{"compound": "interstitial H in amorphous In2O3 (in cells of 150 atoms)", "system": "mean value over the sites", "method": "DD-PBE0 + transition-state theory with r2SCAN prefactors", "remark": "a learned potential made the glass; not checked against measurements", "log10 proton-transfer rate constant (s⁻¹) at 100 °C, O–H···O → O···H–O, lowest-barrier hop, q = +1": 3.8, "log10 proton-transfer rate constant (s⁻¹) at 250 °C, O–H···O → O···H–O, lowest-barrier hop, q = +1": 6.4, "log10 proton-transfer rate constant (s⁻¹) at 400 °C, O–H···O → O···H–O, lowest-barrier hop, q = +1": 7.9}
{"compound": "oxygen vacancy (V_O) in amorphous indium titanium oxide with In:Ti = 5:1", "system": "mean value over the sites", "method": "r2SCAN + transition-state theory", "remark": "a learned potential made the glass; not checked against measurements", "log10(rate/s⁻¹) at T = 100 °C, vacancy migration by the lowest-barrier single hop, charge +2": 5.5, "log10(rate/s⁻¹) at T = 250 °C, vacancy migration by the lowest-barrier single hop, charge +2": 7.6}
{"compound": "interstitial H in amorphous In-Ga-Sn-Zn oxide (In:Ga:Sn:Zn = 2:1:1:2)", "system": "mean over sites", "method": "HSE06 + transition-state theory with r2SCAN prefactors", "remark": "a learned potential made the glass; not checked against measurements; in r2SCAN it would probably ionise first at some sites", "log10 of the hop rate (s⁻¹) for the lowest-barrier H jump between metal atoms, charge state -1, 100 °C": 0.5, "log10 of the hop rate (s⁻¹) for the lowest-barrier H jump between metal atoms, charge state -1, 250 °C": 4.1, "log10 of the hop rate (s⁻¹) for the lowest-barrier H jump between metal atoms, charge state -1, 400 °C": 6.2}
{"compound": "(2H)_O in low-density a-InGaZnO4 (density 4.75 g/cm³)", "system": "mean value over the sites", "method": "HSE06 (relaxed in HSE06) + transition-state theory with r2SCAN prefactors", "remark": "a learned potential made the glass; not checked against measurements", "log10 of the hop rate (s⁻¹) for the lowest-barrier H jump between metal atoms, charge state 0, 100 °C": 2.9, "log10 of the hop rate (s⁻¹) for the lowest-barrier H jump between metal atoms, charge state 0, 250 °C": 5.9, "log10 of the hop rate (s⁻¹) for the lowest-barrier H jump between metal atoms, charge state 0, 400 °C": 7.5}
{"compound": "one H sitting in an O vacancy of amorphous In-Al oxide having In:Al = 2:1", "system": "mean value over the sites", "method": "r2SCAN + transition-state theory", "remark": "a learned potential made the glass; not checked against measurements", "order of magnitude (log10) of the per-second rate of the lowest-barrier hop from H on metal to hydroxyl at 100 °C, charge +1": 0.1, "order of magnitude (log10) of the per-second rate of the lowest-barrier hop from H on metal to hydroxyl at 250 °C, charge +1": 3.8, "order of magnitude (log10) of the per-second rate of the lowest-barrier hop from H on metal to hydroxyl at 400 °C, charge +1": 6.0}
{"compound": "F on O's site in amorphous In-Ga oxide (In:Ga = 3:1)", "system": "mean over sites", "method": "HISS + transition-state theory with r2SCAN prefactors", "remark": "a learned potential made the glass; not checked against measurements; a lower hop is often missed; one hop doesn't show how mobile it is", "log₁₀(k/s⁻¹) for the lowest-barrier F hop to another site, q = +1, 100 °C": -10.9, "log₁₀(k/s⁻¹) for the lowest-barrier F hop to another site, q = +1, 250 °C": -4.0, "log₁₀(k/s⁻¹) for the lowest-barrier F hop to another site, q = +1, 400 °C": -0.2}